First-principles data

strontium calcium silicide SrCa3Si8 (P-3m1) by anisotropic Eliashberg theory in r2SCAN → superconducting temperature by anisotropic Eliashberg theory in r2SCAN 0.0 K
strontium calcium aluminum silicide SrCa3Al3Si5 (P3m1) by anisotropic Eliashberg theory in r2SCAN → superconducting temperature by anisotropic Eliashberg theory in r2SCAN 3.0 K
Sr-Pt-Cd compound Sr4Pt5Cd (C2/m) by anisotropic Eliashberg theory in r2SCAN → superconducting temperature by anisotropic Eliashberg theory in r2SCAN 1.0 K
Ba2Pt2Ag (Immm) by anisotropic Eliashberg theory in r2SCAN → superconducting temperature by anisotropic Eliashberg theory in r2SCAN 0.0 K
zirconium tantalum carbide ZrTa5C5 (C2/m) by anisotropic Eliashberg theory in r2SCAN → superconducting temperature by anisotropic Eliashberg theory in r2SCAN 1.2 K
lithium iridium nitride Li4IrN2 (P6_3/mmc) by anisotropic Eliashberg theory in r2SCAN → superconducting temperature by anisotropic Eliashberg theory in r2SCAN 0.0 K
Ti2NbAg4Au2In (P4/mmm) by anisotropic Eliashberg theory in r2SCAN → superconducting temperature by anisotropic Eliashberg theory in r2SCAN 6.3 K
CaF2-type Ga2Pt by anisotropic Eliashberg theory in r2SCAN → superconducting temperature by anisotropic Eliashberg theory in r2SCAN 2.3 K; vs measured: superconducting temperature = 1.8 K (CaF2 type)
Y2PaTc2 (C2/c) by anisotropic Eliashberg theory in r2SCAN → superconducting temperature by anisotropic Eliashberg theory in r2SCAN 1.2 K